DFT results

formula; case; functional; remark; result
the reaction SiCl4* → SiCl3* + Cl* on Mo(321); -; harmonic transition-state theory on RPBE//rev-vdW-DF2; "further bonds break past the saddle; the reactant is unbound in this method, so this means little"; "log₁₀ of the forward rate constant k_f (s⁻¹) at 200 °C 11.8; log₁₀ of the forward rate constant k_f (s⁻¹) at 300 °C 12.0; log₁₀ of the forward rate constant k_f (s⁻¹) at 400 °C 12.2"
the reaction CH2CHCCH2* + O* → CH2CCHCH* + OH* on Rh(111); -; harmonic transition-state theory on RPBE//rev-vdW-DF2; -; "log10 of the forward rate constant in s⁻¹ at 200 °C, per site at unit coverages -2.3; log10 of the forward rate constant in s⁻¹ at 300 °C, per site at unit coverages 0.4; log10 of the forward rate constant in s⁻¹ at 400 °C, per site at unit coverages 2.4; common logarithm of the rate constant of the back reaction in s⁻¹ per site, at 300 °C and unit coverages 2.7"
reaction Si(CH3)2(OC(CF3)(CHC(CF3)(O)))* → hfac* + Si(CH3)2* on Ir(111); hfac: hexafluoroacetylacetonate; harmonic transition-state theory on rev-vdW-DF2; this method missed its lab check on barriers; "log₁₀ of the forward rate constant k_f (s⁻¹) at 200 °C 6.9; log₁₀ of the forward rate constant k_f (s⁻¹) at 300 °C 8.1; log₁₀ of the forward rate constant k_f (s⁻¹) at 400 °C 9.0; common logarithm of the rate constant of the back reaction in s⁻¹ per site, at 300 °C and unit coverages 9.7"
reaction Ru(EtCp)(dmpd)* → Ru(CH3C(CH)CHC(CH2)CH3)(EtCp)* + H* on Ru(0001) precovered with 10.1 H per nm²; 1.59 nm² cell, dmpd: 2,4-dimethylpentadienyl; harmonic transition-state theory on optB88-vdW//rev-vdW-DF2; "the same calculation in rev-vdW-DF2 missed its lab check on clean surfaces' barriers; the search may have missed a lower arrangement of the layer; may be too fast, as any rise to the separated fragments isn't counted"; "log₁₀ of the forward rate constant k_f (s⁻¹) at 200 °C 5.5; log₁₀ of the forward rate constant k_f (s⁻¹) at 300 °C 6.8; log₁₀ of the forward rate constant k_f (s⁻¹) at 400 °C 7.8"